crystal	symmetry	system	measured	functional	remark	result
ZrRuNiIn	F-43m	(110)-oriented surface, 4.5 Å film	-	hybrid DFT (HSE06)	-	density of states within about 0.2 eV of the Fermi level 0.495 states/eV per atom
quadruple perovskite CaCu<sub>3</sub>Mn<sub>4</sub>O<sub>12</sub>	-	neutral oxygen vacancy defect, 40-atom cell, from the pure elements	-	DFT (r2SCAN)	doubtful: the cells may be in different spin or electronic states, so their differences needn't come from the stated change	defect formation energy 2.8 eV
VPt<sub>2</sub>SSe<sub>5</sub>	Cm	2D form, 2 layers	-	rVV10	doubtful	ionization potential 5.3 eV
VTaCSe<sub>2</sub>	-	substitutional bromine impurity at the selenium site (next to 3 Ta) in a sheet, 5.56% Br	-	DFT (LDA)	-	density of states within about 0.4 eV of the Fermi level 0.327 states/eV per atom
Ga<sub>5</sub>AlNP<sub>5</sub>	Pm	substitutional indium impurity at the gallium site (site 4 of 5), 1 in 10	-	AM05	doubtful: it includes the strain energy of another functional's geometry	substitution energy 0.6 eV
Pt<sub>5</sub>NiGe<sub>3</sub>	Amm2	(010)-oriented surface, 5.8 Å film	-	DFT (r2SCAN)	-	calculated band gap 0.0 eV
LiYPo<sub>2</sub>	R-3m	-	-	hybrid DFT (HSE06)	-	calculated smallest direct gap 2.532 eV; hole mass (harmonic mean over directions) 0.267 m_e
ordered CsUHf<sub>0.5</sub>Ti<sub>0.5</sub>Te<sub>5</sub>	P2/m	-	-	PBEsol+SOC	-	net moment 0.2 μB per atom
Fr2PdBr6	Fm-3m	Co substituting for Pd, 1 in 4	-	DFT (r2SCAN)	-	lattice constant a 10.91 Å; mean distance from the doped site to its 6 nearest neighbours 2.413 Å; change in volume per atom -0.681 %
CaCr<sub>2</sub>B<sub>6</sub>	Immm	neutral interstitial nitrogen, 27-atom cell, from the pure elements	-	DFT (PBEsol)	-	defect formation energy 2.2 eV
Mg<sub>2</sub>Zn<sub>5</sub>Te<sub>7</sub>	Imm2	neutral zinc vacancy defect (site 2 of 3), 28-atom cell	-	DFT (PBEsol)	doubtful	net spin moment of the cell 0.450 μB; largest spin moment on one atom 0.087 μB
α-Ti<sub>2</sub>O<sub>3</sub>	-	-	bulk modulus = 207.6 GPa (adiabatic)	DFT (PBEsol)	-	bulk modulus 234 GPa
VSnSSe<sub>3</sub>	Pm	-	-	DFT (LDA)	-	density of states within about 0.2 eV of the Fermi level 0.559 states/eV per atom; spin polarisation near the Fermi level 48.89 %; largest spin moment on one atom 0.803 μB
zinc-blende AlAs	F-43m	(110) surface, 12.1 Å film	AlAs (F-43m): ionisation energy = 6 eV	TPSS	-	ionization potential 5.4 eV
ordered In<sub>0.5</sub>Ga<sub>0.5</sub>Se<sub>0.5</sub>Te<sub>0.5</sub>	-	2D form	-	WC	doubtful	ionization potential 4.9 eV
In4Al3AsSb6	Cm	neutral As interstitial, 42-atom cell	-	mTASK	doubtful: the moment doesn't fit the electron count, so bands are partly filled on this k-mesh	net spin moment of the cell 0.528 μB; largest spin moment on one atom 0.070 μB